Computed values

crystal  symmetry  method  theoretical density [g/cm³]  density of states at the Fermi level [per eV per atom]
Sn4Li2Sb3  R-3m  PBEsol  6.31  0.39